compound; symmetry; system; method; remark; result
Pb4SSe2Te; P4/mmm, tetragonal; -; r²SCAN; -; "a 4.414 Å; lattice parameter c 12.41 Å; calculated density 7.872 g/cc; average nearest-neighbor distance ⟨dNN⟩ 3.032 Å"
Y3PtZn3Si2; P-62m, hexagonal; -; r²SCAN; -; "a 6.890 Å; lattice parameter c 4.210 Å; calculated density 6.851 g/cc; average nearest-neighbor distance ⟨dNN⟩ 2.736 Å"
MgTiIrGa; F-43m, cubic; under uniaxial strain of +1% in the [111] direction; HSE; -; "a 6.202 Å; calculated density 9.303 g/cc; average nearest-neighbor distance ⟨dNN⟩ 2.676 Å; distance from titanium to the closest atom in its first coordination shell 2.674 Å; maximum first-shell bond length around titanium 2.719 Å; mean transverse normal strain -0.206 %"
Hg2OTe; Cm, monoclinic; -; r²SCAN; -; average volume per atom 24.7 Å³/atom
Mg5HgO6; Amm2, orthorhombic; -; PET-MAD-S 1.6+D3(BJ) (machine-learned potential); -; average volume per atom 11.9 Å³/atom
BSe; P-3m1; -; HSE06+D3; without LO-TO splitting; highest phonon wavenumber at q = 0 (without LO–TO splitting) 1053 cm-1
Zn9AlGa2; P-1, triclinic; -; GGA-PBEsol; -; "DOS near EF (about ±0.4 eV) 0.278 states/eV per atom; max. Γ phonon freq. (computed cell) 282.3 cm-1; enthalpy of mixing ΔH_mix from the C2/m end members Zn3Al and Zn3Ga -1.105 meV/atom"
CsBaF3; R3c, rhombohedral; in the unit cell of FrBaF3; PET-MAD-S 1.6 (machine-learned potential); -; min. optical phonon freq. at Γ (imag. as negative) 43.62 cm-1
FeGe2; I4/mcm; -; r2SCAN+rVV10; -; magnetic moment 0.56 Bohr magnetons per atom
ZnScAlSSe3; P1; -; GGA-PBEsol; -; E_form -1.02 eV/atom
Fr2Ga2Bi2O; C2/m, monoclinic; -; HSE; -; "calculated density 7.146 g/cc; average nearest-neighbor distance ⟨dNN⟩ 2.592 Å; a 13.20 Å; cell parameter along the b axis 4.585 Å; lattice parameter c 9.159 Å; angle β between the conventional lattice vectors a and c 121.3 degrees"
KCsO; P4/nmm, tetragonal; -; SevenNet-l3i5 (machine-learned potential); -; min. optical phonon freq. at Γ (imag. as negative) -61.51 cm-1